amorphous SiO2 surface bearing 4.1 OH groups per nm², triethylaluminium adsorbed on a full inhibitor layer of (dimethylamino)trimethylsilane (bound by SiMe3(NMe2) + H* → SiC3H9* + C2H7N; 2.8 per nm²), less one molecule per cell,, 1.45 nm² cell / transition-state theory on HSE06-D3(BJ)//r²SCAN+rVV10 (remark: not checked against measurements; one patch of a glass that a learned potential made; the slab has a lower form; with estimated vibrations) / Arrhenius desorption activation energy of the intact molecule at 250 °C 1.02 eV / log10 k_des (k_des in s⁻¹) for desorption of the intact molecule at 150 °C 7.3 / log10 k_des (k_des in s⁻¹) for desorption of the intact molecule at 250 °C 9.6 / log10 k_des (k_des in s⁻¹) for desorption of the intact molecule at 350 °C 11.2
amorphous Si3N4 with 4.3 NH2 and 4.3 NH per nm², (2,4-dimethylpentadienyl)(ethylcyclopentadienyl)ruthenium adsorbed on a full inhibitor layer of acetylacetone (enol) (bound by Hacac + NH2* → C5H7O2* + NH3; 3.4 per nm²), 1.16 nm² cell / transition-state theory on optB88-vdW//r²SCAN+rVV10 (remark: not checked against measurements; one patch of a glass that a learned potential made; the slab has a lower form; with estimated vibrations) / Arrhenius desorption activation energy of the intact molecule at 250 °C 0.83 eV / log10 k_des (k_des in s⁻¹) for desorption of the intact molecule at 150 °C 9.0 / log10 k_des (k_des in s⁻¹) for desorption of the intact molecule at 250 °C 10.9 / log10 k_des (k_des in s⁻¹) for desorption of the intact molecule at 350 °C 12.2